Crystal & Symmetry & Case & Method & Remark & Phonon frequency (below which 50% of the heat is carried) [THz] & Phonon mean free path (below which 50% of the heat is carried) [nm] \\
\hline
4H-SiC & P6$_3$mc & point defect Ba$_{\mathrm{C}}$, 4H stacking, hexagonal C position, Q = +2, 2 unpaired electrons per defect, N$_{def}$ = 1·10²⁰ cm⁻³, RTA solution at 300 K without free-carrier scattering & HSE06 (partly with r2SCAN force constants) + T-matrix and Boltzmann transport & the same calculation in r2SCAN missed its lab check on dopants that give free carriers; the defect's scattering is probably a little low; leaves out scattering by the defect's spin or reorientation; from a small supercell, whose images affect the defect strongly & 4.7 & 170 \\
BN & F-43m & H on N's site, neutral, H relaxed off the site, 1e20 defects/cm³, 300 K, relaxation-time approximation & r2SCAN + T-matrix and Boltzmann transport & this method missed its lab check & 6.1 & 240 \\
zinc-blende ZnSe & F-43m & Ga on Zn's site, charge +1, no free-carrier scattering, 1e20 defects/cm³, 300 K, relaxation-time approximation & HSE06 (partly with r2SCAN force constants) + T-matrix and Boltzmann transport & the same calculation in r2SCAN missed its lab check on dopants that give free carriers; the defect's scattering is probably a little low & 1.4 & 100 \\
α-Al$_2$O$_3$ & - & vanadium atom occupying an aluminum lattice site, q = +2, defect density 1×10²⁰ cm⁻³, RTA at 300 K, without phonon-carrier scattering & PBEsol (partly with r2SCAN force constants) + T-matrix and Boltzmann transport & the same calculation in r2SCAN missed its lab check on dopants that give free carriers; the defect's scattering is probably a little low & 4.1 & 60 \\